{"formula": "ZnPtS2", "sg": "P2/m", "xc": "r²SCAN+rVV10", "volume [Å³/atom]": 19.0}
{"formula": "La5YGe4", "sg": "P312", "xc": "r2SCAN", "energy of formation [eV/atom]": -0.82}
{"formula": "Mn3ZrN3", "sg": "P6_3/mmc", "xc": "r2SCAN", "energy of formation [eV/atom]": -0.83}
{"formula": "HfGe4", "sg": "Pmma", "case": "no spin", "xc": "r²SCAN+rVV10", "density [g/cm³]": 7.93, "cohesive energy [eV/atom]": 4.80, "states at Fermi level [per eV per atom]": 0.192}
{"formula": "KZr3F13", "sg": "R-3m", "xc": "r²SCAN+rVV10", "bulk modulus [GPa]": 53}
{"formula": "Mn2(CN2)N", "sg": "P-4m2", "xc": "r²SCAN+rVV10", "volume [Å³/atom]": 12.3}
{"formula": "Al3NbO6", "sg": "P1", "case": "nonmagnetic calculation", "xc": "r2SCAN", "energy of formation [eV/atom]": -3.06}
{"formula": "Na2In3Bi3", "sg": "P3m1", "case": "(01-12) surface", "xc": "PBEsol", "surface energy [J/m2]": 0.31}